Formula	Symmetry	Functional	min. optical phonon freq. at Γ (imag. as negative) [cm-1]
Sn9Si7	P3m1, no. 156	SevenNet-l3i5 (machine-learned potential)	17.55
AlAg7	Fmmm, no. 69	GFN1-xTB (tight binding)	54.15
MoNb2C	Cmcm	PET-OMat-S (machine-learned potential)	44.11
Cd2TlFe3	P4/mmm, no. 123	r²SCAN	31.02
PtHf3	Pm-3n, no. 223	SevenNet-l3i5 (machine-learned potential)	68.97
PbZn4Se5	I-4m2	PET-OMat-S (machine-learned potential)	12.26
In4Al2La3	C2/m, no. 12	PET-OMAD-S (machine-learned potential)	21.37
Nb2Ni2Si3Ge	P4mm, no. 99	HSE	31.39